At the transition-state theory on optB88-vdW//r2SCAN+rVV10 level, the reaction Hf(OtBu)4 → C16H35HfO4* + H* (by C-H scission; Hf(OtBu)4 = tetrakis(tert-butoxo)hafnium) at a full inhibitor layer of acetic acid (bound by AcOH → C2H3O2* + ½ H2; 7.4 per nm²) on clean (110) facet of W (1.48 nm² cell, gas at 10 Pa) (remark: not checked against measurements; from a constrained structure, not a true saddle; the final products' energy is unknown; the inhibitors move aside, over an unknown barrier; with estimated vibrations) shows a log10 of the net rate per site in s⁻¹ at 150 °C, ignoring competing reactions of -59.9, a log10 of the net rate per site in s⁻¹ at 250 °C, ignoring competing reactions of -49.9 and a log10 of the net rate per site in s⁻¹ at 350 °C, ignoring competing reactions of -43.0.
At the r2SCAN ΔSCF on r2SCAN+rVV10 geometries level, a C atom (in C5H11O2; bonded to 3 H and C; one of 3 alike) of reacted tBuCOOH (turned into C5H11O2 (with H from the slab, on Si)) on Si0.5Ge0.5(100)-(2×1), with one H on each dimer atom (coverage 0.82 per nm²) (remark: not checked against measurements; one random arrangement of the alloy; other products may be lower) shows a core-level C 1s binding-energy shift (relative to C bonded to 3 H and C in gaseous tBuCOOH) of -0.96 eV, an initial-state part of the C 1s shift (relative to C bonded to 3 H and C in gaseous tBuCOOH) of 0.09 eV and a final-state (screening) part of the C 1s shift (relative to C bonded to 3 H and C in gaseous tBuCOOH) of -1.05 eV.